PBEsol on r2SCAN+rVV10 geometries predicts that a Pca2_1 ZrO2 (011) slab in vacuum (12 cation layers) (polarization along c, 1 F⁻ adsorbed on the positive surface and 1 O replaced by F on the negative surface per 38 Å² cell) (remark: not checked against measurements; rough, as the bare film leaves this phase) has a per-pair energy of placing charges on the bare film's surfaces by reaction with HF and elimination of H2O (negative means energetically favourable) of -1.954 eV.
r2SCAN+rVV10 gives a Pca2_1 Hf0.5Zr0.5O2 (011) slab in vacuum (12 cation layers) (c-axis polarization, alternating hafnium and zirconium planes, uptake of 3 H2O per face, negative face gaining 1 H⁺ from the positive face, both per 37 Å² cell) (remark: not checked against measurements; rough, as the bare film leaves this phase) an energy change per cell on H2O uptake, relative to the bare film (negative if favourable) of -8.903 eV.
PBEsol on r2SCAN+rVV10 geometries predicts that an unsupported (100) nanosheet comprising 8 cationic layers of t-HfO2 (P42/nmc) (5 adsorbed H2O per face per 37 Å² surface unit cell, indices based on a 3.6 × 3.6 × 5.2 Å unit cell) (remark: the same calculation in r2SCAN+rVV10 missed its lab check; it may have no barrier to the lower form; rough, as the bare film leaves this phase; only metastable) has a binding energy per adsorbed H2O relative to the pristine film (negative for favorable binding) of -0.989 eV.